| crystal | case | theory | remark | result |
|---|---|---|---|---|
| monoclinic hafnium dioxide | La–Sc defect pair (La_Hf–Sc_Hf), charge -1, spin 1/2, about C1 symmetry, nucleus: La with 7 O at 2.23 to 2.47 Å, part of the defect, 2.35 Å from the atom with the most spin | HSE | this charge is never the stable one; the isotropic part lacks core polarization | principal ¹³⁹La hyperfine value (smallest in size) 107 MHz; principal ¹³⁹La hyperfine value (middle in size) 108 MHz; principal ¹³⁹La hyperfine value (largest in size) 222 MHz |
| (0001)-oriented hexagonal La₂O₃ with a hydroxylated surface carrying 10.0 OH sites per nm² | Cl atom (in AlClHO; bonded to Al; accepting an H bond from O) of the adsorbed product of the step O-AlMeCl* + H2O → O-AlCl(OH)* + CH4 (earlier: AlMe2Cl monomer binds at O-H and loses Me as CH4), adsorption density 0.83 nm⁻² | HSE06 ΔSCF on r2SCAN+rVV10 geometries | its lab check passed, but had no case like this; one of several forms of this termination; the surface is metastable, as it has a lower form; the product may have lower forms; a little less sure, as it converged slowly | core-level Cl 2p3/2 binding energy (from the vacuum level of the adsorbate-free surface, calibrated to one measured line) 202.97 eV |